## AlTiN$_{2}$ (P4/mmm, tetragonal), face: (0 0 1)
r2SCAN, with faces that a learned potential relaxed and DFT didn't results
E$_{form}$ of a 5 nm particle from MLFF-relaxed slabs not re-relaxed in DFT: -1.376 eV atom⁻¹

## LiZn3Ga (Cmcm)
r2SCAN+rVV10, with faces that a learned potential relaxed and DFT didn't results
E$_{form}$ of a 5 nm particle from MLFF-relaxed slabs not re-relaxed in DFT: -0.009 eV atom⁻¹

## monoclinic Co3NaO6 (C2/m)
r2SCAN, with faces that a learned potential relaxed and DFT didn't results
E$_{form}$ of a 5 nm particle from MLFF-relaxed slabs not re-relaxed in DFT: -1.257 eV atom⁻¹